DFT results

Formula & Case & Theory & Remark & Standard deviation over atoms of the initial-state Ga 1s shift [eV] & Lowest initial-state Ga 1s binding-energy shift (relative to their mean) [eV] & Highest initial-state Ga 1s binding-energy shift (relative to their mean) [eV] \\
\hline
a-InGaZnO$_4$ at a low density of 5.24 g/cm³ & 24 Ga atoms, pristine structure from quench run 1 & r²SCAN & not checked against measurements; a learned potential made the glass & 0.29 & -0.74 & 0.74 \\